Simulation summary

With PBEsol+DMFT, we obtain for RuCo4Ni3 (P4/mmm) a long-time d-shell moment in the paramagnet (maximum over sites) of 0.771 μ_B, a largest equal-time local magnetic moment of any d shell of 1.615 μ_B and an effective mass enhancement of 2.140. With PBEsol+DMFT, we obtain for Au substituting for Ni (next to 4 Mo and 8 Pt) in MoPt4Ni3 (C2/m) (1 in 12) a long-time d-shell moment in the paramagnet (maximum over sites) of 0.356 μ_B and a largest equal-time local magnetic moment of any d shell of 1.821 μ_B. Calculations on Ir on the Co site (Ir_Co) in SnNiCoZr (F-43m) (1 out of 8) with PBEsol+DMFT yield a long-time d-shell moment in the paramagnet (maximum over sites) of 0.475 μ_B and a largest equal-time local magnetic moment of any d shell of 1.445 μ_B. Calculations on AgCo4Ta (F-43m) with PBEsol+DMFT yield a long-time d-shell moment in the paramagnet (maximum over sites) of 0.476 μ_B and a largest equal-time local magnetic moment of any d shell of 1.515 μ_B. With PBEsol+DMFT, we obtain for Br on the O site (Br_O) (site 1 of 7) in V4Ba3O13 (C2/c) (1 out of 26) a long-time d-shell moment in the paramagnet (maximum over sites) of 0.467 μ_B and a largest equal-time local magnetic moment of any d shell of 1.551 μ_B. Calculations on Mn on the Li site (Mn_Li) (site 1 of 2) in Li2PbF6 (lithium hexafluoroplumbate) (R3) (1 out of 8) with PBEsol+DMFT yield a long-time d-shell moment in the paramagnet (maximum over sites) of 4.807 μ_B and a largest equal-time local magnetic moment of any d shell of 4.827 μ_B. Calculations on a neutral vacant Al site (Vac_Al) in AlCo7 (Fm-3m) (32 atoms/cell) with PBEsol+DMFT yield a long-time d-shell moment in the paramagnet (maximum over sites) of 0.847 μ_B and a largest equal-time local magnetic moment of any d shell of 1.636 μ_B. With PBEsol+DMFT, we obtain for Ni3BaP2 (C2/m) a long-time d-shell moment in the paramagnet (maximum over sites) of 0.091 μ_B, a largest equal-time local magnetic moment of any d shell of 1.005 μ_B and an effective mass enhancement of 1.298.